Simulation summary

SiH3 adsorbed on a Ru(10-15) slab already carrying 2.4 Me-amd per nm², 1.69 nm² cell, Me-amd: N,N'-dimethylacetamidinate by rev-vdW-DF2 (remark: an adsorbed state may be short-lived) => net charge of the adsorbed species by Bader analysis 0.03 e, work function change upon adsorption, ΔΦ 0.05 eV, highest harmonic wavenumber of the adsorbate 2038 1/cm
Mo(CO)6 on hydroxylated bixbyite In2O3(111) with 3.4 bridging OH per nm², molecular adsorbate, areal density 0.56 nm⁻² by r²SCAN+rVV10 => net charge of the adsorbed species by Bader partitioning -0.22 e, E_vac(after adsorption) − E_vac(before adsorption) 1.05 eV
CH3 adsorbed on the Mo(110) surface precovered with 2.9 × 10^14 (CH3)3CN/cm², lateral cell area: 1.75 nm² by rev-vdW-DF2 => net charge of the adsorbed species by Bader analysis -0.53 e, work function change upon adsorption, ΔΦ -0.06 eV, highest harmonic wavenumber of the adsorbate 2827 1/cm
TaCl5 adsorbed on bare GaN(10-10), coverage 1.01 per nm², intact by r²SCAN+rVV10 (remark: partly dissociated, with a bond stretched by over 18%) => net charge of the adsorbed species by Bader partitioning -0.31 e, E_vac(after adsorption) − E_vac(before adsorption) 0.80 eV